First-principles data

When a cadmium dopant on a palladium site (next to 3 Au, 2 In, 3 Pd and 3 Sn) in Pd2AuInSn [No. 156] (1 in 12) is calculated with r²SCAN, the a-axis length is 4.479 Å, the unit-cell parameter c is 5.657 Å, the average distance from the impurity site to the 11 nearest atoms is 2.913 Å and the volume change per atom is 1.744 %.
When Cu4SnP10 [No. 160] is calculated with r²SCAN, the a-axis length is 7.275 Å and the unit-cell parameter c is 17.76 Å.
When TiTaSi4 [F222] is calculated with r²SCAN, the a-axis length is 4.783 Å, the lattice constant b is 8.292 Å and the unit-cell parameter c is 8.589 Å.
We ran r2SCAN+D3(BJ) on an antimony dopant on a molybdenum site (next to 6 S) in MoSSe [No. 187] (1 in 8) and found that its a-axis length is 3.320 Å, its unit-cell parameter c is 12.50 Å, its average distance from the impurity site to the 6 nearest atoms is 2.548 Å and its volume change per atom is 3.950 %.
When an aluminum dopant on a zinc site in VZn3 [No. 221] (1 in 24) is calculated with r²SCAN, the a-axis length is 3.782 Å, the average distance from the impurity site to the 12 nearest atoms is 2.680 Å and the volume change per atom is 0.141 %.
We ran r²SCAN on Al4PAs2Sb [No. 25] and found that its a-axis length is 4.065 Å, its lattice constant b is 8.151 Å and its unit-cell parameter c is 5.729 Å.
When ordered Zr0.25Ti0.75Si [No. 36] is calculated with PBE, the a-axis length is 7.376 Å, the lattice constant b is 10.20 Å and the unit-cell parameter c is 6.679 Å.
We ran r²SCAN on ordered GaSb0.75P0.25 [No. 215] and found that its a-axis length is 5.963 Å.
When a mercury dopant on a gallium site (site 1 of 4) in In3Ga4AlSe8 [No. 156] (8.33% Hg) is calculated with PBE+D3(BJ), the a-axis length is 3.884 Å, the unit-cell parameter c is 32.14 Å, the average distance from the impurity site to the 4 nearest atoms is 2.699 Å and the volume change per atom is 0.201 %.
When LiScTaS4 [No. 10] is calculated with PBEsol, the a-axis length is 6.074 Å, the lattice constant b is 3.470 Å, the unit-cell parameter c is 6.362 Å and the conventional unit-cell parameter β is 106.5 °.
When a two-dimensional structure of NbWSe4 is calculated with r²SCAN, the a-axis length is 3.406 Å, the lattice constant b is 5.894 Å and the height difference Δz between the highest and lowest atoms is 3.384 Å.
We ran PBEsol on InGa2Al3N6 [No. 8] and found that its a-axis length is 11.78 Å, its lattice constant b is 3.196 Å and its unit-cell parameter c is 7.611 Å.
When WMoS2Se2 [No. 8] is calculated with r2SCAN+D3(BJ), the a-axis length is 26.15 Å, the lattice constant b is 3.232 Å, the unit-cell parameter c is 5.592 Å, the theoretical density is 7.220 g/cc, the average nearest-neighbor distance ⟨dNN⟩ is 2.441 Å and the conventional unit-cell parameter β is 102.3 °.
We ran PBEsol on a gallium dopant on an aluminum site (site 2 of 5) in ordered W0.5Mo0.5Al5 [No. 149] (1 in 30) and found that its a-axis length is 4.880 Å, its unit-cell parameter c is 8.827 Å, its average distance from the impurity site to the 12 nearest atoms is 2.789 Å and its volume change per atom is 0.041 %.
We ran PBE+D3(BJ) on HfSSe [No. 10] and found that its a-axis length is 5.943 Å, its lattice constant b is 3.662 Å, its unit-cell parameter c is 6.327 Å, its theoretical density is 6.985 g/cc, its average nearest-neighbor distance ⟨dNN⟩ is 2.585 Å and its conventional unit-cell parameter β is 91.16 °.
We ran r²SCAN on Hg substituting for In (site 3 of 4) in In7AlN8 [P-42m] (7.14% Hg) and found that its a-axis length is 4.912 Å, its unit-cell parameter c is 9.933 Å, its average distance from the impurity site to the 4 nearest atoms is 2.296 Å and its volume change per atom is 0.654 %.